Calculated properties

Crystal & Space group & Case & measured & Theory & Remark & Result \\
\hline
RuWO6 & P21 & - & - & r2SCAN+rVV10 & - & energy of formation -1.56 eV per atom \\
tetragonal SrV₂O₄ & #141 & - & - & r2SCAN+U & - & volume 12.8 Å³ per atom \\
orthorhombic AgSbSe & #61 & - & - & r2SCAN+rVV10 & - & density 6.66 g/cm³; energy above competing phases 56 meV/atom; cohesive energy 2.99 eV/atom \\
GaMoSbSe5 & P1 & - & - & r2SCAN+rVV10 & - & volume 24.6 Å³ per atom \\
trigonal TiFe₂Ni₄Zn₂Al₃ & #164 & - & - & r2SCAN meta-GGA & - & volume 12.1 Å³ per atom \\
monoclinic RuWO₅ & #9 & - & - & r2SCAN+rVV10 & - & density 7.66 g/cm³; energy above competing phases 47 meV/atom; cohesive energy 6.01 eV/atom; states at Fermi level 0.14 per eV per atom \\
ZnAl₂O₄ spinel & - & - & density = 4.62 g/cm³ (gahnite, 298 K) & HSE06 hybrid DFT & - & theoretical least direct gap 5.99 eV; density 4.62 g/cm³ \\
orthorhombic Cr₃Ni₃Pd & #44 & - & - & r2SCAN meta-GGA & - & density 8.42 g/cm³; energy above competing phases 50 meV/atom; cohesive energy 4.07 eV/atom; states at Fermi level 1.04 per eV per atom \\
monoclinic ordered CrSe₁.₅S₀.₅ & #6 & double counting: fixed, kelvin: 600 & - & PBEsol+DMFT at 600 K with a fixed double counting & - & magnetic ions' share of the states at the poorer edge of the gap by DMFT, taken as 0 if there is no gap or a wide band sets it 0.00 % \\
(010) triclinic GeSi₂H surface & #2 & - & - & r2SCAN meta-GGA & may be polar & surface energy 0.92 J/m² \\
trigonal Cu₈Bi & #143 & - & - & r2SCAN meta-GGA & - & net moment 0.00 μB per atom \\
TiFeAs2 & P-3m1 & - & - & r2SCAN meta-GGA & - & energy of formation -0.57 eV per atom \\
rhombohedral Be₁₁CN₆ & #146 & - & - & r2SCAN meta-GGA & - & shear modulus 201 GPa; Young's modulus 461 GPa \\
triclinic In₄As₂S₃ & #1 & - & - & r2SCAN+rVV10 & - & energy of formation -0.55 eV per atom \\
monoclinic Bi₂AlO₅ & #4 & - & - & r2SCAN+rVV10 & - & density 8.40 g/cm³; energy above competing phases 46 meV/atom; cohesive energy 4.77 eV/atom \\
hexagonal MgRu₃Sb₃ & #169 & - & - & r2SCAN+rVV10 & - & density 8.90 g/cm³; energy above competing phases 59 meV/atom; cohesive energy 4.54 eV/atom; states at Fermi level 0.45 per eV per atom \\
monoclinic MoB₂O₆ & #8 & - & - & r2SCAN meta-GGA & - & energy of formation -2.27 eV per atom \\
Ni2CoTe2 & R-3m & - & - & r2SCAN meta-GGA & - & volume 17.6 Å³ per atom \\
triclinic IrZn₄C₃ & #2 & - & - & r2SCAN meta-GGA & - & volume 12.5 Å³ per atom \\
In4WO5 & P-1 & - & - & r2SCAN meta-GGA & - & volume 16.1 Å³ per atom \\
SrCdSn & P63mc & - & - & r2SCAN+rVV10 & - & density 6.16 g/cm³; energy above competing phases -49 meV/atom; cohesive energy 2.89 eV/atom; states at Fermi level 0.06 per eV per atom \\
monoclinic Y₂FeS₅ & #14 & - & - & HSE06+D3 & - & largest atomic moment 3.73 μB; magnetisation 0.00 T; lead of parallel spins over the best other order -160 meV per magnetic atom \\
(2-1-12) trigonal Fe₂UO₆ surface & #162 & - & - & r2SCAN meta-GGA & - & surface energy 1.11 J/m² \\
hexagonal CuAgBi & #194 & - & - & r2SCAN+rVV10 & - & volume 19.3 Å³ per atom \\